{"compound": "Ga4Sb3P", "space_group": "I-42m, #121", "method": "r2SCAN+rVV10", "lattice thermal conductivity in its best direction at 300 K by the Boltzmann equation in r2SCAN [W/(m K)]": 21.06}
{"compound": "CdZn4Te5", "space_group": "I-4, #82", "system": "temperature: 300", "method": "DFT-r2SCAN", "lattice thermal conductivity in its best direction at 300 K by the Boltzmann equation in r2SCAN [W/(m K)]": 8.32, "mean lattice thermal conductivity with one isotope of each element at 300 K by the Boltzmann equation in r2SCAN [W/(m K)]": 8.38, "share of the heat-carrying phonons' scattering that is by four-phonon collisions at 300 K by the Boltzmann equation in r2SCAN [%]": 15.7, "free path beyond which half of the heat is carried at 300 K by the Boltzmann equation in r2SCAN [nm]": 198.5, "lattice thermal conductivity along a at 300 K by the Boltzmann equation in r2SCAN [W/(m K)]": 8.32, "lattice thermal conductivity along b at 300 K by the Boltzmann equation in r2SCAN [W/(m K)]": 8.32}